Simulation summary

We ran LDA on ordered Ga0.5Al0.5As0.5Sb0.5 (P3m1, #156) and found that its cell volume per atom is 25 Å^3/atom.
When Ag3SO4F (P-43m, #215) (-2% uniaxial strain along [110]) is calculated with r2SCAN, the lowest zone-center optical phonon frequency (negative if imaginary) is 24.87 cm^-1.